Calculations on gas-phase ligand exchange between Rh(CH2CHCH2)3 and AlH(CH3)2 to form RhH(CH2CHCH2)2 and Al(CH2CHCH2)(CH3)2 with transition-state theory with Eckart tunneling on PW6B95-D3(BJ)//ωB97X-D3(BJ) (remark: not checked against measurements) yield a log10 of the rate constant in cm³ molecule⁻¹ s⁻¹ (100 °C, high-pressure limit) of -16.7, a log10 of the rate constant in cm³ molecule⁻¹ s⁻¹ (200 °C, high-pressure limit) of -16.5, a log10 of the rate constant in cm³ molecule⁻¹ s⁻¹ (300 °C, high-pressure limit) of -16.3 and a log10 of the rate constant in cm³ molecule⁻¹ s⁻¹ (400 °C, high-pressure limit) of -16.1.

Calculations on cyclo[C(CH2CH3)CH2CH2CH2CH2] adsorbed on Co(0001) with rev-vdW-DF2 yield a shortest bond from adsorbate C to surface Co of 2.05 Å and a longest C-C bond length within the adsorbate of 1.56 Å.